formula & space group & case & functional & remark & result \\
\hline
Ir$_3$CuAg$_2$Ni & #8 & - & MACE-MPA-0 (machine-learned potential) & - & shear modulus (Hill average) 63.45 GPa; Young's modulus (Hill average) 171.8 GPa; highest zone-centre vibration of the computed cell 208.5 cm⁻¹; energy of mixing from NiAg2Cu4 and NiAg2Ir4 in the Cm structure 35.86 meV/atom; Poisson's ratio (Hill average) 0.354; longitudinal speed of sound in a polycrystal 4.314 km/s \\
AlPdPt$_2$ & #69 & - & HSE & - & density of states within about 0.4 eV of the Fermi level 0.403 states/eV per atom \\
ZnN$_6$ & #5 & C$_{N}$ (site 6 of 8), 8.33% C-doped & GGA-PBEsol & - & net spin moment of the cell 1 μB; largest spin moment on one atom 0.303 μB \\
GaIn$_4$ScN$_6$ & #8 & neutral V$_{In}$ (site 3 of 4), 36-site supercell, all Δμ = 0 relative to the elemental phases & DFT-LDA & doubtful: it includes the strain energy of another functional's geometry & formation energy 6.8 eV \\